Formula	Symmetry	System	Functional	Electron affinity [eV]
MoZnTeO6	P21212	(013) facet, terminated by a half layer of O, with a half layer of Te, O (out of ZnO2), a half layer of O, Mo, O, O, a half layer of O, ZnO (out of ZnO2), a half layer of Te, ZnO2, a half layer of O and Mo beneath, from the bulk band edges	r²SCAN+rVV10	3.8
barium nickel oxide (BaNiO2)	Cmcm	(110) facet, Ba-terminated, with O beneath, from the bulk band edges	r²SCAN+U	0.6
Ag2VO6P	C2/m	(20-1) facet, Ag2O-terminated, with 3 O beneath, from the bulk band edges	r2SCAN meta-GGA	4.7
thallium tantalum sulfide (TlTaS3)	Pnma	(001) facet, S-terminated, with Tl beneath, from the bulk band edges	HSE06 hybrid DFT	4.7